First-principles data

- CH₃ adsorbed on the (10-15) face of ruthenium with an existing adlayer of 1.8 acac/nm², 1.69 nm² cell, acac: acetylacetonate: RPBE//rev-vdW-DF2 (remark: the same calculation in rev-vdW-DF2 missed its lab check on clean surfaces; the clean surface's cell may differ in width) ΔE_ads relative to the clean surface (positive = weaker adsorption) 0.31 eV